{"compound": "amorphous In_5Mg_1O_x", "method": "r²SCAN", "remark": "a learned potential made the glass; not checked against measurements", "share of linked metal-oxygen polyhedra that share a corner [%]": 69, "share of linked metal-oxygen polyhedra that share an edge [%]": 29, "share of linked metal-oxygen polyhedra that share a face [%]": 1}